Simulation summary

tetragonal SrCaPb2O6 (I-42m)
functional: LDA
remark: doubtful
mh* (harmonic average over directions): 0.696 m_0

tetragonal Cs2HgGeBr6 (P4/mmm)
functional: GGA-PBEsol
mass density: 5.061 g/cm³
nearest-neighbor distance averaged over all atoms: 2.952 Å
cell parameter a: 5.491 Å
cell parameter along the c axis: 22.17 Å
average nearest-neighbor distance at the 6-coordinate Hg site: 2.779 Å

monoclinic Sc2Al3B3N8 (Pm)
functional: GGA-PBEsol
mh* (harmonic average over directions): 1.352 m_0

monoclinic YIn5N6 (C2/m), lattice fixed to that of YSc5N6
functional: rev-vdW-DF2
remark: doubtful
mh* (harmonic average over directions): 0.511 m_0

RhCo (R-3m)
functional: GGA-PBEsol
N(E) within ~0.2 eV of EF: 1.501 states/eV per atom
average Fermi velocity: 3.475 10⁵ m/s
spin polarization ratio near the Fermi energy: -29.65 %
max. atomic spin moment ms: 1.912 μB

rhombohedral Cu2CdZn2O5 (R3m)
functional: GGA-PBE
N(E) within ~0.2 eV of EF: 0.611 states/eV per atom

orthorhombic ordered Zr0.25Ti0.75O2 (C222), biaxially strained by +0.8% in the (010) plane
functional: GGA-PBE
E_strain: 1.254 meV atom⁻¹
average in-plane stress (tensile positive): 2.004 GPa

monoclinic Na2CO3
functional: SevenNet-l3i5+D3(BJ) (machine-learned potential)
heat of formation: -1.82 eV atom⁻¹
measured: formation enthalpy -1131 kJ/mol, or -1.954 eV/atom (298 K)

La2Pt2GaAs (Imm2)
functional: GGA-PBEsol
mass density: 10.06 g/cm³
nearest-neighbor distance averaged over all atoms: 2.708 Å
cell parameter a: 4.121 Å
b: 4.194 Å
cell parameter along the c axis: 15.52 Å
average nearest-neighbor distance at the 3-coordinate Pt site: 2.496 Å

CoNi4Si10 (R-3m), -1.5% uniaxial strain along [0001]
functional: GFN1-xTB (tight binding)
atomic volume: 14.6 Å³ per atom

NaLi2F3 (Immm)
functional: GGA-PBEsol
atomic volume: 9.6 Å³ per atom

tetragonal AuAsO2 (P4mm)
functional: GGA-PBE
remark: without LO-TO splitting
highest Γ-point phonon frequency: 413 cm⁻¹